According to r²SCAN, Pb7Bi3O2 (space group #139) (remark: doubtful) has a density of states within about 0.4 eV of the Fermi energy of 0.314 states/eV per atom.

At the GGA-PBEsol level, W3VMn8 (space group #156) (+2.4% biaxial strain in (0001), no Poisson relaxation) shows a density of states within about 0.4 eV of the Fermi energy of 1.427 states/eV per atom, an energy difference ΔE with respect to the unstrained lattice of 28.52 meV atom⁻¹ and an average in-plane normal stress (+ tensile, − compressive) of 15.31 GPa.

At the SG4 level, Nb8Sn3AuC4 (space group #44) shows a density of states within about 0.4 eV of the Fermi energy of 0.507 states/eV per atom.

At the HSE level, Mg2Hf2SbAs (space group #63) ((001)-plane biaxial strain: +1%) shows a density of states within about 0.4 eV of the Fermi energy of 0.362 states/eV per atom, an energy difference ΔE with respect to the unstrained lattice of 2.627 meV atom⁻¹ and an average in-plane normal stress (+ tensile, − compressive) of 1.910 GPa.

At the TM level, Sc2TiN3 (space group #63) shows a density of states within about 0.4 eV of the Fermi energy of 0.224 states/eV per atom.

According to SCAN+rVV10, VNb2Pt2S10 (space group P-3m1) has a density of states within about 0.4 eV of the Fermi energy of 0.362 states/eV per atom, a spin polarization near the Fermi level of 35.06 % and a maximum atom-resolved spin moment of 1.302 μB.

At the PBEsol+SOC level, LaFe3O4 (space group #223) shows a density of states within about 0.4 eV of the Fermi energy of 0.873 states/eV per atom, a maximum atom-resolved spin moment of 2.956 μB and a maximum absolute m_orb over all atomic sites of 0.094 μB.

According to r²SCAN, Mn4HgGaC2 (space group P-6m2) (spins alternating (11-20) planes) has a density of states within about 0.4 eV of the Fermi energy of 0.461 states/eV per atom, a maximum atom-resolved spin moment of 3.116 μB and an E − E_FM (FM-initialized reference) of 61.92 meV per Mn atom.

At the GGA-PBEsol level, LaFeSnN (space group #129) (spins antiparallel between neighbouring (110) planes) shows a density of states within about 0.4 eV of the Fermi energy of 0.686 states/eV per atom, a maximum atom-resolved spin moment of 1.938 μB and a relative energy vs. the run started from ferromagnetic order of 193.2 meV per Fe atom.

According to HISS, Sc3Hf2ZrRu3Ir3 (space group #44) ((010)-plane biaxial strain: -2.25%) has a density of states within about 0.4 eV of the Fermi energy of 0.115 states/eV per atom.

At the r²SCAN level, Ca2FeRu3Si2P2 (space group #5) shows a density of states within about 0.4 eV of the Fermi energy of 0.492 states/eV per atom.

According to HSE, Hf3Zr2TaN6 (space group #156) has a density of states within about 0.4 eV of the Fermi energy of 0.219 states/eV per atom.